Se4Te2Ti3 (space group C2/m) | PET-OMAD-S (machine-learned potential) (remark: doubtful: it includes the strain energy of another functional's geometry) | enthalpy of formation -1.00 eV atom⁻¹
InSc2Te (space group P63/mmc) | DFT-LDA | enthalpy of formation -0.77 eV atom⁻¹